We ran r²SCAN+rVV10 on a substrate-free Hf0.5Zr0.5O2 film 7 cation layers thick, cut parallel to the (011) plane of the antipolar Pbca crystal (indexed on a 10.0 × 5.2 × 5.1 Å cell, Hf and Zr in alternate planes, bare) (remark: not checked against measurements) and found that its effective CN in cation plane 1, counted from the surface of higher vacuum energy is 4.7, its effective CN in cation plane 2, counted from the surface of higher vacuum energy is 6.2, its effective CN in cation plane 3, counted from the surface of higher vacuum energy is 6.8, its effective CN in cation plane 4, counted from the surface of higher vacuum energy is 6.8, its effective CN in cation plane 5, counted from the surface of higher vacuum energy is 6.8 and its effective CN in cation plane 6, counted from the surface of higher vacuum energy is 6.2. We ran r²SCAN+rVV10 on a substrate-free HfO2 film with a thickness of 3 cation layers, cut parallel to the (100) plane of the polar Pca21 crystal (polar axis c, bare) (remark: not checked against measurements; it may have no barrier to the lower form; only metastable) and found that its effective co-ordination number of cation layer 1, counting inwards from each face and averaging the two is 4.9 and its effective co-ordination number of cation layer 2, counting inwards from each face and averaging the two is 6.8. We ran r²SCAN+rVV10 on a freestanding (101)-oriented tetragonal ZrO2 (P42/nmc) thin film with a thickness of 5 cation layers (indexed on a 3.6 × 3.6 × 5.2 Å cell, with 3 HCl taken up on each face per 45 Å² cell) (remark: not checked against measurements) and found that its effective co-ordination number of cation layer 1, counting inwards from each face and averaging the two is 5.9, its effective co-ordination number of cation layer 2, counting inwards from each face and averaging the two is 6.2 and its effective co-ordination number of cation layer 3, counting inwards from each face and averaging the two is 6.3. When a free-standing (001)-cut membrane of rutile-structured TiO2 (P42/mnm) comprising 10 cationic layers (2×2 cell, with 2 H2O taken up on each face per 84 Å² cell) is calculated with r²SCAN+rVV10 (remark: not checked against measurements), the effective co-ordination number of cation layer 1, counting inwards from each face and averaging the two is 4.3, the effective co-ordination number of cation layer 2, counting inwards from each face and averaging the two is 4.5, the effective co-ordination number of cation layer 3, counting inwards from each face and averaging the two is 5.5, the effective co-ordination number of cation layer 4, counting inwards from each face and averaging the two is 5.6 and the effective co-ordination number of cation layer 5, counting inwards from each face and averaging the two is 5.8.